DFT results

Task: estimate the MS2 result for B1 CdSe (remark: doubtful: it includes the strain energy of another functional's geometry).
Answer: E − EWZ 97.64 meV atom⁻¹

Task: estimate the r2SCAN result for rock-salt ZnO in Fm-3m (remark: doubtful: it includes the strain energy of another functional's geometry).
Answer: E − EWZ 90.60 meV atom⁻¹

Q: What does r2SCAN give for rock-salt CdS in Fm-3m?
A: The E − EWZ is 82.21 meV atom⁻¹.

Task: estimate the MACE-MPA-0 (machine-learned potential) result for rock-salt CdTe in Fm-3m.
Answer: E − EWZ 179.9 meV atom⁻¹

Task: estimate the rev-vdW-DF2 result for BN in P-6m2.
Answer: E − EWZ -16.46 meV atom⁻¹

Task: estimate the PBEsol result for cubic ZnTe.
Answer: E − EWZ -6.01 meV atom⁻¹

Task: estimate the PBEsol result for zincblende BP in F-43m.
Answer: E − EWZ -9.58 meV atom⁻¹